First-principles data

IrSbTe (space group P2₁3), mobile holes (h⁺) by HSE06+SOC => Seebeck coefficient at 600 K and a carrier concentration of 1e+18 cm⁻³ 665 uV/K, Seebeck coefficient at 600 K and a carrier concentration of 1e+19 cm⁻³ 468 uV/K, Seebeck coefficient at 600 K and a carrier concentration of 1e+20 cm⁻³ 276 uV/K, Seebeck coefficient at 600 K and a carrier concentration of 1e+21 cm⁻³ 110 uV/K
rubidium sodium iron fluoride (Rb₂NaFeF₆) (space group Fm-3m) by r²SCAN+U (remark: without LO-TO splitting) => top zone-centre optical mode 523 cm⁻¹
Nd3Ga (space group Pm-3m) by r2SCAN => maximum phonon energy 19 meV
orthorhombic SiP (space group Cmc21) by r²SCAN and r²SCAN+rVV10 => ωLO,max 553 cm⁻¹
Ta₂O₅ (tantalum pentoxide) (space group Cmcm) by r2SCAN => vibrational contribution to the free energy at 50 K 72 meV atom⁻¹, vibrational contribution to the free energy at 100 K 70 meV atom⁻¹, vibrational contribution to the free energy at 200 K 60 meV atom⁻¹, vibrational contribution to the free energy at 298 K 43 meV atom⁻¹, vibrational contribution to the free energy at 600 K -43 meV atom⁻¹, vibrational contribution to the free energy at 1000 K -212 meV atom⁻¹
K₂PdF₄ (potassium tetrafluoropalladate(II)) (space group C2/m), at 300 K by r2SCAN => 50% thermal conductivity accumulation frequency 46 cm⁻¹, 90% thermal conductivity accumulation frequency 142 cm⁻¹
calcium rhodium niobium oxide (Ca₂RhNbO₆) (space group P2₁/c) by r2SCAN => mean longitudinal optical phonon energy 75 meV
barium platinum sulfide (BaPt₂S₃) (space group P4₁2₁2) by r²SCAN+SOC (remark: The undoped crystal's own electrons and holes change the coefficient by 10 μV/K or more up to 10¹⁸ per cm³ at 900 K, and the second set's often at heavier doping and lower temperature too. Those values hang on the gap, and on giving electrons and holes the same relaxation time. r2SCAN usually makes a gap too narrow. HSE06 gives these bands a gap of 2.06 eV) => undoped Seebeck coefficient at 600 K in the density-of-states scattering model 406 uV/K, undoped Seebeck coefficient at 900 K in the density-of-states scattering model 61 uV/K
zirconium oxide (Zr₃O) (space group R-3c) by r2SCAN => ρ (I ∥ a) at 300 K 82 μΩ-cm, electrical resistivity along the c axis at 300 K 36 μΩ-cm
barium erbium oxide (Ba₃Er₄O₉) (space group R32) by r2SCAN (remark: 4f levels left out) => energy above the ground-state hull 11 meV atom⁻¹, density 7.68 g/cm^3
Cu₂AuPS₄ (space group I-42m) by r2SCAN => energy above the ground-state hull 59 meV atom⁻¹, atomisation energy per atom 3.55 eV/atom, density 5.49 g/cm^3, ΔHf (incl. SOC) -0.242 eV/atom
platinum tin selenide (PtSnSe) (space group Pca2₁) by r2SCAN => clamped-ion dielectric permittivity ε(∞) 20.4, ionic dielectric constant 6.59, refractive index 4.52, n_max − n_min 0.083, below-gap reflectance 0.407, electronic polarisability 13.0 Å³ per formula unit
copper gold aluminum oxide (CuAuAl₂O₄) (space group P-6m2), at 600 K by r2SCAN => 50% thermal conductivity accumulation frequency 160 cm⁻¹, 90% thermal conductivity accumulation frequency 417 cm⁻¹
MnB₄ (manganese tetraboride) (space group Pnnm), at 600 K by r2SCAN (remark: metallic, and in good metals electrons carry most of the heat; by PBEsol, their part is 20 W/(m K) at 300 K; the lattice part leaves out scattering by electrons, so may be too high) => κph ∥ a 22 W/(m·K), lattice thermal conductivity κl in the b direction 32 W/(m·K), lattice thermal conductivity κl in the c direction 26 W/(m·K)
intermetallic La₂Zn₇In (space group P-4m2) by r2SCAN => TCR at 300 K 0.35 % per K, specific electrical resistance at 77 K 7.4 μΩ-cm, 300 K resistivity of a 8 nm line along the most conductive of the three axes 46 μΩ-cm, current-weighted carrier mean free path ℓ (300 K) 4.4 nm, τ_Drude (300 K) 6.4 fs, electronic contribution to the thermal conductivity at 300 K (Wiedemann–Franz law) 20 W/(m·K)
silver chromium vanadium sulfide (Ag₂CrV₂S₆) (space group C2/m) by r2SCAN (remark: has imaginary modes) => largest imaginary phonon frequency -134 cm⁻¹
Ag₄HgGe₂S₇ (space group Cc) by r2SCAN => clamped-ion dielectric permittivity ε(∞) 7.19, ionic dielectric constant 6.22, refractive index 2.68, n_max − n_min 0.136, below-gap reflectance 0.209, electronic polarisability 51.1 Å³ per formula unit
β-lithium orthovanadate by r2SCAN => spontaneous polarization Ps 89.3 μC/cm2, barrier height for polarisation switching, upper bound 77.7 meV atom⁻¹, upper bound on the polar well depth 77.7 meV atom⁻¹, upper limit of the intrinsic coercive field 32.4 MV/cm, energy of the nonpolar reference structure relative to the polar phase 77.7 meV atom⁻¹
RbLiCrO4 (space group P31c), holes by HSE06+SOC => maximum S²σ/τ at 300 K 19 ×10¹⁰ W/(m K² s), maximum S²σ/τ at 600 K 26 ×10¹⁰ W/(m K² s), maximum S²σ/τ at 900 K 24 ×10¹⁰ W/(m K² s)
intermetallic YNbPd₂Sn₂ (space group Pmn2₁) by r²SCAN+SOC (remark: The undoped crystal's own electrons and holes change the coefficient by 10 μV/K or more up to 10¹⁹ per cm³ at 600 K and up to 10²⁰ at 900 K, and the second set's often at heavier doping and lower temperature too. Those values, of which some even have their sign reversed, hang on the gap, and on giving electrons and holes the same relaxation time. HSE06 gives these bands a gap of 0.54 eV) => intrinsic σ/τ at 300 K 0.00059 ×10¹⁸ per Ω m s, intrinsic σ/τ at 600 K 0.11 ×10¹⁸ per Ω m s, intrinsic σ/τ at 900 K 0.85 ×10¹⁸ per Ω m s
scheelite-type BaWO4 (space group I41/a), holes by HSE06+SOC => Seebeck coefficient at 600 K and a carrier concentration of 1e+18 cm⁻³ 825 uV/K, Seebeck coefficient at 600 K and a carrier concentration of 1e+19 cm⁻³ 627 uV/K, Seebeck coefficient at 600 K and a carrier concentration of 1e+20 cm⁻³ 429 uV/K, Seebeck coefficient at 600 K and a carrier concentration of 1e+21 cm⁻³ 234 uV/K
Co2N (space group Pnnm) by r2SCAN => heat of formation 0.19 eV/atom
SrP8N14 (space group Cmcm) by r2SCAN => pressure coefficient of the highest-frequency mode 5.0 cm-1/GPa, Grüneisen constant of the highest-frequency vibration 0.41, lowest mode Grüneisen constant from 50 cm-1 upwards -0.5, elastic bulk modulus 132 GPa
Sr₂ZnAsP (space group Cmc2₁) by r²SCAN+rVV10 and r²SCAN => mean longitudinal optical phonon energy 27 meV
potassium chromium oxide (KCr₃O₈) (space group C2/m) by r²SCAN+U and HSE06 => clamped-ion dielectric permittivity ε(∞) 3.62, ionic dielectric constant 3.71, refractive index 1.90, n_max − n_min 0.243, below-gap reflectance 0.097, electronic polarisability 19.8 Å³ per formula unit
barium titanium sulfide (Ba₃TiS₅) (space group I4/mcm), mobile holes (h⁺) by HSE06+SOC => maximum S²σ/τ at 300 K 8.5 ×10¹⁰ W/(m K² s), maximum S²σ/τ at 600 K 22 ×10¹⁰ W/(m K² s), maximum S²σ/τ at 900 K 31 ×10¹⁰ W/(m K² s)
Pb₂Ti₄O₉F₂ (space group C2/m) by r2SCAN => clamped-ion dielectric permittivity ε(∞) 5.43, ionic dielectric constant 58.4, refractive index 2.33, n_max − n_min 0.078, below-gap reflectance 0.160, electronic polarisability 30.1 Å³ per formula unit
GaO (gallium monoxide) (space group Imm2) by r2SCAN => shortest Ga–O bond length 1.89 Å
Ba2Sc2O5 (space group Ima2) by r2SCAN => mean longitudinal optical phonon energy 63 meV
strontium tin nitride (SrSnN₂) (space group I-42d) by HSE06 => clamped-ion dielectric permittivity ε(∞) 5.51, refractive index 2.35, n_max − n_min 0.069, below-gap reflectance 0.162, electronic polarisability 9.75 Å³ per formula unit
potassium sodium gallium phosphide (K₂NaGaP₂) (space group Ibam) by r²SCAN+SOC => intrinsic σ/τ at 900 K 0.00018 ×10¹⁸ per Ω m s
Co2InSnO6 (space group R3) by r²SCAN+U => rms displacement of O along c at 298 K 0.075 Å, 298 K rms displacement ⟨u_⊥c²⟩^(1/2) of oxygen atoms 0.068 Å